Simulation summary

DFT-LDA gives cubic AuPd7 in Fm-3m an average volume per atom of 14.5 A^3/atom.
r2SCAN meta-GGA gives ε-iron monosilicide ((001)-plane biaxial strain: +3%) an average volume per atom of 11.1 A^3/atom.